Computed values

## InGaSSe (P3m1)
PBE+D3 results
cell volume per atom: 25.8 Å^3/atom

## Mn2FeGe (Ama2)
PET-OMat-S (machine-learned potential) results
compression modulus: 127 GPa

## L1₁-ordered PtCu
AM05 results
density of states within about 0.2 eV of the Fermi energy: 0.452 states/eV per atom
⟨vF⟩: 7.096 10⁵ m/s

## Bi2Te3 (dibismuth tritelluride) (R-3m), 2D form, 1 layer
PBE+D3(BJ) results
valence band maximum below the vacuum level: 5.37 eV
expt.: Bi2Te3 (R-3m): ionisation energy 5.3 eV (photoemission threshold)

## HgSnCO (R3m)
SevenNet-0 (machine-learned potential) results
elastic stiffness constant C44: 31.40 GPa
polycrystalline Poisson's ratio ν (Hill average): 0.337
longitudinal sound velocity vl (polycrystalline): 4.370 km s⁻¹
transverse wave speed cT in a polycrystalline solid: 2.165 km s⁻¹
Debye temperature from elastic constants: 281.6 K

## Hf2NbN3 (hafnium niobium nitride) (Cmcm)
DFT-LDA results
remark: doubtful
density of states within about 0.4 eV of the Fermi energy: 0.364 states/eV per atom

## LaMnFeIr2As12 (P-1)
DFT (PBEsol) results
hole effective mass (harmonic mean over directions): 0.131 m0

## LiBiCl2Br2 (Cmmm), 2D form, 3 layers
PBE0@PBE results
calculated electronic band gap: 4.20 eV

## Si3CGe2(100) surface (I-4m2), 5.4 Å film
DFT (PBE) results
remark: doubtful: it includes the strain energy of another functional's geometry
surface formation energy: 0.97 J m⁻²

## MgZnGe2O6 (Cm)
HSE06 hybrid DFT results
calculated electronic band gap: 3.56 eV

## SnS2 (stannic sulfide) (Fdd2)
PBE0 results
calculated electronic band gap: 3.63 eV
expt.: SnS2 (P-3m1): band gap 2.2 eV (n-type)

## WMoGeSi3 (Amm2)
PET-OMAD-S (machine-learned potential) results
frequency of the lowest Γ-point optical mode (negative values denote imaginary frequencies): 174.4 cm-1